Formula, Space group, Case, Functional, Remark, Result
AlF3, -, "recoiling Al atom, α-AlF3 structure, bonded to 6 F, 176-atom cell at 0 K, kicked along [1 -0.14 -0.86 -0.18], 22° from pointing at a bonded neighbour, on a line that passes 0.5 Å from the F atom 4.1 Å ahead", r2SCAN molecular dynamics, -, greatest kinetic energy of any other atom (after a recoil of 11.9 eV) 4.8 eV; greatest kinetic energy of any other atom (after a recoil of 17.2 eV) 7.3 eV; greatest kinetic energy of any other atom (after a recoil of 20.6 eV) 8.9 eV; greatest kinetic energy of any other atom (after a recoil of 24.8 eV) 10.6 eV; greatest kinetic energy of any other atom (after a recoil of 29.7 eV) 12.8 eV; greatest kinetic energy of any other atom (after a recoil of 35.7 eV) 15.2 eV
Si2N2O, -, "recoiling N atom, sinoite structure, axes c < b < a, bonded to 3 Si, 200-atom cell at 0 K, kicked about 3° off the line of one of its bonds, away from that neighbour, 60° from pointing at a bonded neighbour, 14° from the c axis, on a line that passes 1.1 Å from the N atom 2.5 Å ahead", r2SCAN molecular dynamics, -, greatest kinetic energy of any other atom (after a recoil of 11.9 eV) 1.5 eV; greatest kinetic energy of any other atom (after a recoil of 14.3 eV) 1.2 eV; greatest kinetic energy of any other atom (after a recoil of 15.7 eV) 1.2 eV; greatest kinetic energy of any other atom (after a recoil of 17.2 eV) 2.0 eV
Si₃N₄, -, "nitrogen recoil atom, β-Si₃N₄ structure, on a threefold axis, 3-fold coordinated by Si, 182-atom supercell at 0 K, PKA direction [-0.96 1 -0.04 0.97], 15° from the nearest bond direction, impact parameter 0.5 Å with the Si atom 1.7 Å ahead", r2SCAN molecular dynamics, -, greatest kinetic energy of any other atom (after a recoil of 11.9 eV) 5.2 eV; greatest kinetic energy of any other atom (after a recoil of 14.3 eV) 6.5 eV; greatest kinetic energy of any other atom (after a recoil of 17.2 eV) 8.1 eV; greatest kinetic energy of any other atom (after a recoil of 20.6 eV) 9.8 eV; greatest kinetic energy of any other atom (after a recoil of 24.8 eV) 12.2 eV; greatest kinetic energy of any other atom (after a recoil of 29.7 eV) 14.8 eV
BN, F-43m, "boron recoil atom, 184-atom simulation box at 0 K, 4 bonded N neighbours, impulse along [1 1 0.17] at 28° to the direction towards one of them, B atom 2.5 Å forward along the recoil axis and 0.3 Å off it", r2SCAN molecular dynamics, -, greatest kinetic energy of any other atom (after a recoil of 42.8 eV) 8.2 eV; greatest kinetic energy of any other atom (after a recoil of 46.9 eV) 8.7 eV; greatest kinetic energy of any other atom (after a recoil of 51.4 eV) 9.7 eV
HfO₂, -, "hafnium recoil atom, monoclinic P2_1/c baddeleyite structure with a < b < c and β = 99°, CN = 7 (O), 192-atom cell, 0 K, knock-on direction [0.39 -0.19 -1], 57° off aiming at a bonded neighbour, line of flight 1.2 Å from the O atom 3.5 Å in front", r2SCAN molecular dynamics, "may be off, as a trajectory didn't conserve energy well", greatest kinetic energy of any other atom (after a recoil of 42.8 eV) 5.3 eV
AlSb, F-43m, "aluminum recoil atom, PKA bonded to 4 Sb, 144-atom supercell, T = 0 K, recoil about 3° off [100] and 53° from the direction to a bonded neighbor, impact parameter 2.0 Å with the Sb atom 4.7 Å ahead", r2SCAN molecular dynamics, -, greatest kinetic energy of any other atom (after a recoil of 6.91 eV) 0.7 eV; greatest kinetic energy of any other atom (after a recoil of 8.29 eV) 0.6 eV; greatest kinetic energy of any other atom (after a recoil of 9.95 eV) 0.8 eV; greatest kinetic energy of any other atom (after a recoil of 11.9 eV) 1.1 eV; greatest kinetic energy of any other atom (after a recoil of 13.1 eV) 2.1 eV; greatest kinetic energy of any other atom (after a recoil of 14.3 eV) 2.8 eV